First-principles data

According to DD-PBE0, interstitial H in loosely packed, low-density amorphous InGaZnO$_4$ (5.53 g/cm³) (168-atom supercell, sample 6) (remark: a learned potential made the glass; not checked against measurements) has a transition level below conduction band (+1/-1, between each charge's most stable site, counting only the hydride at -1) of -0.26 eV and a transition level below conduction band (+1/-1, between each charge's most stable site) of 0.11 eV.

According to r²SCAN+rVV10, a C atom (in CH3S; bonded to 3 H and S) of reacted MeSH (split into CH3S (on W) and H (on W)) on clean W(110) surface (at a coverage of 0.88/nm²) (remark: other products may be lower) has a bond length C-H of 1.09 Å, a bond length C-S of 1.83 Å and a height above the adsorbate-free surface's top heavy atom of 3.6 Å.

According to HSE06-D3(BJ)//r²SCAN+rVV10, the reaction O-H* + Hf(NEtMe)4 → O-Hf(NEtMe)3* + HNEtMe (Hf(NEtMe)4 = tetrakis(ethylmethylamido)hafnium) at a full inhibitor layer of aniline (bound by aniline + OH* → C6H6N* + H2O; 4.2 per nm²), less one molecule per cell, on amorphous HfO2 with 6.7 OH per nm² (1.19 nm² cell) (remark: not checked against measurements; a surface atom is drawn up, over an unknown barrier; an unconfirmed saddle; crowded by its periodic images; one patch of a glass that a learned potential made) has an activation barrier (from the adsorbed state) of 1.32 eV.

At the optB88-vdW//r²SCAN+rVV10 level, the reaction Ru(chd)(CO)3 → Ru(chd)(CO)2* + CO (Ru(chd)(CO)3 = tricarbonyl(1,3-cyclohexadiene)ruthenium) on NH$_2$/NH-terminated amorphous Si$_3$N$_4$ (4.3 NH$_2$/nm², 4.3 NH/nm²) (1.16 nm² of surface per supercell) (remark: not checked against measurements; its edge-sharing tetrahedra may be unusually reactive; one patch of a glass that a learned potential made; the slab has a lower form) shows a reaction energy (from the separated reactants to the adsorbed products) of 0.07 eV, a reaction energy (from the separated reactants to the separated products) of 0.30 eV and a desorption energy of the gaseous product of 0.23 eV.

According to r²SCAN, NiAl(110) (CsCl structure) roughened with 0.5 ML of native adatoms randomly placed on lattice sites (mean value from 2 model surfaces, 93 Å² per periodic surface cell) (remark: not checked against measurements) has a fraction of reflected electrons that keep their in-plane wavevector of 0.29 and a fraction of electrons reflected into another band of 0.14.

According to r²SCAN+rVV10//rev-vdW-DF2, C5H6(ad) → C5H5(ad) + H(ad) on RuAl(100) (Al-terminated) (remark: the same calculation in rev-vdW-DF2 missed its lab check) has an activation barrier from the adsorbed reactant of 0.90 eV and an energy of the transition state relative to the gas-phase reactant of -0.53 eV.

According to rev-vdW-DF2 with HSE06 band edges, substitutional Gd on the Al site in wurtzite AlN (using elemental reference phases for the atomic chemical potentials) (remark: not converged with the cell's size; the guest's 4f shell is frozen; not checked against measurements) has a formation energy with Fermi level in mid gap of 2.09 eV and a most stable charge with Fermi level in mid gap of 0.00 e.

According to ωB97X-D3(BJ), gaseous AlMe2(StBu)⁻ (doublet, anion of: (tert-butanethiolato)dimethylaluminium) has a Hirshfeld charge on the Al atom of 0.11 e, a Hirshfeld charge on each methyl ligand of -0.34 e, a Hirshfeld charge on the tert-butanethiolato ligand of -0.44 e, a Hirshfeld spin population on the Al atom of 0.69, a Hirshfeld spin population on each methyl ligand of 0.07 and a Hirshfeld spin population on the tert-butanethiolato ligand of 0.15.

At the LAK + Boltzmann transport level, Cu-terminated θ-CuAl2(211) with a flat, clean surface (termination with the outermost layer 0.21 Å above the (Al) layer beneath it, primitive surface unit cell) (remark: the same calculation in r2SCAN missed its lab check on pure metals) shows a diffuseness 1 - p of electron scattering (share of drift momentum lost, 0 if specular) of 0.869, an added resistivity times thickness per surface of a thick film (averaged over current directions) of 12.85 μΩ cm nm, an added resistivity times thickness per surface of a thick film (current along [1-1-1]) of 12.78 μΩ cm nm, an added resistivity times thickness per surface of a thick film (current perpendicular to [1-1-1]) of 12.91 μΩ cm nm, a diffuseness 1 - p of electron scattering (share of drift momentum lost, 0 if specular) (before relaxation) of 0.824 and an added resistivity times thickness per surface of a thick film (if it were fully diffuse) of 14.79 μΩ cm nm.

According to CCSD(T)//PBE0-D3(BJ), the gas-phase reaction CH3CH(CH3)NCHCH3 → CH3CHNCHCH3 + CH3 (remark: not checked against measurements) has a reaction enthalpy at 298 K of 321.5 kJ/mol.

According to ωB97X-D3(BJ), gaseous W(CO)3 (name: tricarbonyltungsten) has a zero-point energy of 0.690 eV, a lowest harmonic wavenumber of 91 cm-1 and a highest harmonic wavenumber of 2098 cm-1.

At the HSE06 on r²SCAN+rVV10 geometries level, a substrate-free ZrO$_2$ film 6 cation layers thick, cut parallel to the (001) plane of the tetragonal P42/nmc crystal (top and bottom surfaces each with 1 × (3 O removed, 2 N put in their place) per 26 Å² in-plane cell, indices in the 3.6 × 3.6 × 5.2 Å basis) (remark: not checked against measurements) shows an energy of the crystal that it was cut from relative to the bulk monoclinic (P21/c) phase of 95.3 meV per cation.